Computed values

| formula | system | theory | remark | result |
|---|---|---|---|---|
| substitutional I impurity at a lattice site 5.4 Å beneath the (100) surface of Cu | - | RPBE on rescaled rev-vdW-DF2 geometries | the same calculation in rev-vdW-DF2 missed its lab check on pure metals | E_sub (I from HI(g) − ½H2(g), Cu to Cu(s)) 2.68 eV |
| single substitutional Zn impurity in the surface plane of Rh(111) | - | RPBE on rescaled rev-vdW-DF2 geometries | the same calculation in rev-vdW-DF2 missed its lab check on pure metals | ΔE_sub (Zn from Zn(s), Rh to Rh(s)) -0.95 eV; solute segregation energy (zero at the corresponding site 4.3 Å deep, negative where this site is more stable) -0.66 eV |
| single substitutional P impurity in the surface plane of W(100) | - | rev-vdW-DF2 | this method missed its lab check on pure metals; metastable, as the impurity lies lower away from the site | reaction energy of P-for-W substitution by PH3 gas, with 3/2 H2(g) and solid W as by-products -2.24 eV; solute segregation energy (zero at the corresponding site 4.6 Å deep, negative where this site is more stable) -3.65 eV |
| Sn in place of one Al atom 1.1 Å below the Al-terminated Al3Ta(110) surface | - | RPBE on rescaled rev-vdW-DF2 geometries | the same calculation in rev-vdW-DF2 missed its lab check on pure metals | formation energy of substitutional Sn on the Al site (relative to bulk solid α-Sn and Al) 0.78 eV; solute segregation energy (zero at the corresponding site 4.0 Å deep, negative where this site is more stable) -0.68 eV |
| substitutional copper on an nickel site in a-Ni55W45 | average over sites | PBEsol on r2SCAN geometries | not checked against measurements; a learned potential made the glass | substitutional formation energy referenced to bulk Cu and bulk Ni 0.56 eV |
| (112) slab of tetragonal WSi2 with one Pt atom substituted at the W site 1.2 Å below its Si-terminated surface | - | r2SCAN+rVV10 on rescaled rev-vdW-DF2 geometries | the same calculation in rev-vdW-DF2 missed its lab check on pure metals | ΔE_sub (Pt from Pt(s), W to W(s)) 0.07 eV; solute segregation energy (zero at the corresponding site 5.1 Å deep, negative where this site is more stable) -1.09 eV |
| W_Ir in IrSi(011) (Si-terminated, site depth 3.5 Å) | shortest axis b, longest axis c | r2SCAN+rVV10 on rescaled rev-vdW-DF2 geometries | the same calculation in rev-vdW-DF2 missed its lab check on pure metals | ΔE_sub (W from W(s), Ir to Ir(s)) 1.81 eV |
| F_Ta in TaSi2(10-12) (Si-terminated, site depth 1.2 Å) | F does not stay on-site when relaxed | rev-vdW-DF2 | this method missed its lab check on pure metals; metastable, as the impurity lies over 1 eV lower away from the site | E_sub (F from HF(g) − ½H2(g), Ta to Ta(s)) 1.97 eV; solute segregation energy (zero at the corresponding site 4.2 Å deep, negative where this site is more stable) -2.23 eV |
| one zinc atom replacing a host atom in the outermost atomic plane of the stepped (211) face of iridium | - | rev-vdW-DF2 | this method missed its lab check on pure metals | ΔE_sub (Zn from Zn(s), Ir to Ir(s)) -1.34 eV; solute segregation energy (zero at the corresponding site 4.6 Å deep, negative where this site is more stable) -1.47 eV |
| substitutional boron on an tantalum site in a-Ta4N5 | average over sites | RPBE on r2SCAN geometries | not checked against measurements; a learned potential made the glass | substitutional formation energy referenced to bulk B and bulk Ta 1.11 eV |
| substitutional N at the Sc site 2.6 Å below the Al/Sc-terminated Al3Sc(111) surface | N does not stay on-site when relaxed | r2SCAN+rVV10 on rescaled rev-vdW-DF2 geometries | the same calculation in rev-vdW-DF2 missed its lab check on pure metals | reaction energy of N-for-Sc substitution by NH3 gas, with 3/2 H2(g) and solid Sc as by-products 2.31 eV; solute segregation energy (zero at the corresponding site 4.9 Å deep, negative where this site is more stable) -0.24 eV |
| substitutional S impurity at a lattice site 4.5 Å beneath the (111) surface of Pd | - | BEEF-vdW on rescaled rev-vdW-DF2 geometries | the same calculation in rev-vdW-DF2 missed its lab check on pure metals | ΔE for host + H2S(g) → host with S replacing one Pd + H2(g) + Pd(s) 0.10 eV |
| Ni in place of one Mo atom 1.5 Å below the Si-terminated Mo3Si(110) surface | - | r2SCAN+rVV10 on rescaled rev-vdW-DF2 geometries | the same calculation in rev-vdW-DF2 missed its lab check on pure metals | ΔE_subst with ferromagnetic Ni(s) as source and Mo(s) as sink 1.16 eV; solute segregation energy (zero at the corresponding site 4.1 Å deep, negative where this site is more stable) -0.13 eV |
| one P atom replacing one Si atom 1.9 Å under the Si-terminated (10-12) face of NbSi2 | - | r2SCAN+rVV10 on rescaled rev-vdW-DF2 geometries | the same calculation in rev-vdW-DF2 missed its lab check on pure metals | reaction energy of P-for-Si substitution by PH3 gas, with 3/2 H2(g) and solid Si as by-products -0.58 eV; solute segregation energy (zero at the corresponding site 4.1 Å deep, negative where this site is more stable) -0.19 eV |
| one C atom replacing one Sc atom 2.6 Å under the Sc-terminated (010) face of ScSi | axes c < a < b, C relaxes off the site | RPBE on rescaled rev-vdW-DF2 geometries | the same calculation in rev-vdW-DF2 missed its lab check on pure metals; run without spin, though it may be magnetic; metastable, as the impurity lies lower away from the site | substitution energy of C for Sc (C referenced to gas-phase CH4 minus 2 H2, Sc to solid Sc) 5.86 eV |
| substitutional Br impurity at a lattice site 2.3 Å beneath the (111) surface of Pt | - | RPBE on rescaled rev-vdW-DF2 geometries | the same calculation in rev-vdW-DF2 missed its lab check on pure metals | E_sub (Br from HBr(g) − ½H2(g), Pt to Pt(s)) 3.15 eV; solute segregation energy (zero at the corresponding site 4.6 Å deep, negative where this site is more stable) -0.31 eV |
| Ag in place of one Si atom 2.5 Å below the Si-terminated tetragonal MoSi2(112) surface | - | rev-vdW-DF2 | this method missed its lab check on pure metals | ΔE_sub (Ag from Ag(s), Si to Si(s)) 2.78 eV; solute segregation energy (zero at the corresponding site 4.4 Å deep, negative where this site is more stable) -0.14 eV |
| single substitutional Zn impurity in the surface plane of Ta(110) | - | BEEF-vdW on rescaled rev-vdW-DF2 geometries | the same calculation in rev-vdW-DF2 missed its lab check on pure metals | ΔE_sub (Zn from Zn(s), Ta to Ta(s)) -0.33 eV; solute segregation energy (zero at the corresponding site 4.6 Å deep, negative where this site is more stable) -0.78 eV |
| substitutional Ti at the Si site 3.3 Å below the Ni/Si-terminated NiSi(010) surface | shortest axis b, longest axis c | RPBE on rescaled rev-vdW-DF2 geometries | the same calculation in rev-vdW-DF2 missed its lab check on pure metals | ΔE_sub (Ti from Ti(s), Si to Si(s)) 0.44 eV; solute segregation energy (zero at the corresponding site 5.0 Å deep, negative where this site is more stable) -0.29 eV |
| S in place of one Si atom 6.1 Å below the Si-terminated CoSi2(111) surface | - | BEEF-vdW on rescaled rev-vdW-DF2 geometries | the same calculation in rev-vdW-DF2 missed its lab check on pure metals; the thin clean slab is slightly more stable with its upper planes slid | ΔE for host + H2S(g) → host with S replacing one Si + H2(g) + Si(s) 1.08 eV |
| O_Ru in RuAl(100) (Al-terminated, site depth 4.3 Å) | O does not stay on-site when relaxed | rev-vdW-DF2 | this method missed its lab check on pure metals | ΔE for host + H2O(g) → host with O replacing one Ru + H2(g) + Ru(s) 2.06 eV |
| single substitutional Al impurity in the surface plane of Nb(110) | - | rev-vdW-DF2 | this method missed its lab check on pure metals | ΔE_sub (Al from Al(s), Nb to Nb(s)) -0.94 eV; solute segregation energy (zero at the corresponding site 4.6 Å deep, negative where this site is more stable) -0.26 eV |
| one Sn-for-Al substitution 2.3 Å deep in θ-CuAl2(001) with Al termination | - | RPBE on rescaled rev-vdW-DF2 geometries | the same calculation in rev-vdW-DF2 missed its lab check on pure metals | formation energy of substitutional Sn on the Al site (relative to bulk solid α-Sn and Al) 0.84 eV; solute segregation energy (zero at the corresponding site 4.7 Å deep, negative where this site is more stable) 0.06 eV |
| H in place of one Si atom 4.6 Å below the Si-terminated NiSi2(111) surface | H sits at the side of the vacancy, whose formation is included | rev-vdW-DF2 | this method missed its lab check on pure metals | substitution energy (H taken from gaseous ½ H2, Si returned to solid Si) 1.05 eV |